First-principles data

With LAK on r2SCAN geometries, we obtain for Be-doped SiGe (F-43m, 3.7×10²⁰ cm⁻³, 1.56% of Ge sites substituted) (ordered alloy, periodic array of neutral dopants, at the undoped r2SCAN lattice, no spin-orbit coupling) (remark: not checked against measurements) a height of the valence-band maximum (VBM) above the Fermi energy of 0.260 eV and an energy difference between the conduction band edge and the Fermi level (E$_c$ − E$_F$) of 1.297 eV.
Calculations on gaseous Ga(OEt) (name: ethoxogallium) with binary-encounter-Bethe (BEB) theory on G0W0 levels//ωB97X-D3(BJ) (remark: not checked against measurements) yield an electron-impact total ionization cross section (TICS) at 10 eV of 0.104 Å², an electron-impact total ionization cross section (TICS) at 12 eV of 0.677 Å², an electron-impact total ionization cross section (TICS) at 15 eV of 1.81 Å², an electron-impact total ionization cross section (TICS) at 20 eV of 4.15 Å², an electron-impact total ionization cross section (TICS) at 30 eV of 7.45 Å² and an electron-impact total ionization cross section (TICS) at 50 eV of 10.3 Å².
With r2SCAN meta-GGA, we obtain for the recoil ejection of Pt from the surface of bare Pt(100) (kick along the outward normal to the Pt atom, which has 8 Pt-Pt bonds to the surface and is outermost, 1.23 nm² cell at 0 K) an average Pt-Pt bond length to the surface before the kick of 2.77 angstrom, a pre-kick Bader charge of the kicked Pt of -0.06 e and a pre-recoil average Bader net charge of the platinum atoms bonded to it of 0.00 e.
Calculations on an unsupported Ø 1.74 nm nanowire with [110] axial orientation, made of CoAl (cobalt aluminide) (Pm$\bar{3}$m, cubic) (84 atoms per repeat, as Al42Co42, 300 K, current along the wire) with DFT (PBEsol) (remark: not checked against measurements) yield a Sharvin conductance at a Fermi-level offset of -0.2 eV of 10.0 G₀, a Sharvin conductance at a Fermi-level offset of -0.1 eV of 9.76 G₀, a Sharvin conductance at a Fermi-level offset of +0.1 eV of 9.69 G₀ and a Sharvin conductance at a Fermi-level offset of +0.2 eV of 11.6 G₀.
With PBEsol on HSE06 geometries, we obtain for a Si dangling bond (backed by three Si, a centre of the Pb family) (charge 0; spin moment 1 μB; 1.1 Å into the Si from the interface; nearest its centre are Si at 0.0 Å, Si at 2.3 Å and Si at 2.3 Å) in a stack of SiO$_2$ on (111) silicon (model 2) (remark: atoms' shifts narrowly missed their lab check; one small model of the interface) an initial-state shift in the 2p binding energy of one silicon atom caused by the defect centered 0.0 Å away of 0.18 eV, a defect-induced initial-state Si 2p binding-energy shift averaged over 3 atoms 2.3 Å from the defect center of 0.03 eV, an initial-state shift in the 1s binding energy of one oxygen atom caused by the defect centered 3.7 Å away of 0.01 eV, a defect-induced initial-state Si 2p binding-energy shift averaged over 2 atoms 3.7 Å from the defect center of 0.01 eV, a defect-induced initial-state Si 2p binding-energy shift averaged over 6 atoms 3.8 Å from the defect center of 0.01 eV and an initial-state shift in the 1s binding energy of one oxygen atom caused by the defect centered 3.9 Å away of 0.00 eV.
Calculations on aluminum and vanadium co-doped ZrO$_2$, antipolar orthorhombic phase (Pbca), at 3.12% and 3.12% of cation sites, respectively (stress-free, one quasi-random Zr30AlVO64 cell) with HSE06 on r2SCAN+rVV10 geometries (remark: not checked against measurements) yield an offset of the highest occupied level from that of the polar Pca2_1 phase, aligned at the anions of -0.10 eV and a conduction band minimum relative to that of the polar Pca21 phase (aligned at the anions) of -0.14 eV.
With LC-ωPBE-D3(BJ)/SMD//B3LYP-D4, we obtain for oxidation of Si(SiH$_3$)(OH)$_2$-H at its Si-H bond by H$_2$O$_2$ with added HCl in aqueous solution (cluster model of Si) (3 further explicit waters, etchant at 1 mol/L, its parts already together, an alternative to the lowest path found, one-step oxidation) (remark: this method missed its lab check) a Gibbs free energy of activation ΔG‡ at 25 °C for the greatest climb from the reactants or any previously reached minimum of 143.0 kJ/mol.
With ωB97M-V//ωB97X-D3(BJ), we obtain for gaseous Ir(CH3)3F3 a ground-state spin multiplicity (2S+1) of 2.
With rev-vdW-DF2//r2SCAN+rVV10, we obtain for CO adsorbed on α-cristobalite SiO$_2$(101) with 4.9 Cl per nm² (coverage 0.61 per nm², intact) (remark: not checked against measurements) an adsorbate binding energy E$_b$ (more negative = stronger binding) of -0.13 eV.
With HISS, we obtain for defect complex of an oxygen vacancy and an added fluorine atom near the a-HfO$_2$/a-SiO$_2$ heterointerface (2.7 Å into the amorphous HfO2 from interface 1) (remark: one site in one model; a metastable level in HSE06; the glass itself may hold the carrier; the same calculation in HSE06 missed its lab check) a defect level (+1/0) above E$_V$ of a-HfO$_2$ of 5.52 eV.
Calculations on SiH$_4$* → SiH$_3$* + H* on F-precovered, Si-terminated tetragonal WSi$_2$(112) (16.9 F/nm²) (1.24 nm² cell) with r2SCAN+rVV10//rev-vdW-DF2 (remark: the same calculation in rev-vdW-DF2 missed its lab check on clean surfaces' barriers; the surface itself rearranges; the layer rearranges into a lower form than its reference; the layer rearranges into a higher form than its reference, and a lower one may exist; the layer has a lower arrangement that the search missed; may include a further rebuilding of the surface) yield a reverse activation energy relative to the separately adsorbed products of 1.71 eV.
With RPBE//rev-vdW-DF2, we obtain for the AlH(CH$_3$)$_2$Cl + NiCl → Al(CH$_3$)$_2$Cl + NiHCl reaction with all species adsorbed on Al-terminated NiAl(100) (remark: a bond is so stretched that an adsorbate may be little more than its pieces; further bonds break past the saddle) an activation barrier with respect to the separately adsorbed reactants of 0.68 eV.